Simulation summary

Pb₂Fe₃ [No. 166] was studied in PET-OMat-S (machine-learned potential), where its elastic constant C44 equals 35.81 GPa, its Poisson's ratio (Hill average) equals 0.312, its longitudinal speed of sound in a polycrystal equals 3.281 km/s, its transverse speed of sound in a polycrystal equals 1.716 km/s and its elastic Debye temperature equals 218.7 K.

AlInScN₃ [No. 156] was studied in PET-MAD-S 1.6 (machine-learned potential), where its elastic constant C44 equals 123.4 GPa, its Poisson's ratio (Hill average) equals 0.245, its longitudinal speed of sound in a polycrystal equals 8.188 km/s, its transverse speed of sound in a polycrystal equals 4.758 km/s and its elastic Debye temperature equals 713.4 K.

Cd₂STe [No. 160] was studied in PBE, where its elastic constant C44 equals 11.86 GPa, its Poisson's ratio (Hill average) equals 0.344, its longitudinal speed of sound in a polycrystal equals 3.433 km/s, its transverse speed of sound in a polycrystal equals 1.675 km/s and its elastic Debye temperature equals 177.5 K.

AlInSc₂N₄ [No. 123] was studied in PET-OMAD-S (machine-learned potential), where its elastic constant C44 equals 131.8 GPa, its Poisson's ratio (Hill average) equals 0.226, its longitudinal speed of sound in a polycrystal equals 8.205 km/s, its transverse speed of sound in a polycrystal equals 4.881 km/s and its elastic Debye temperature equals 724.4 K.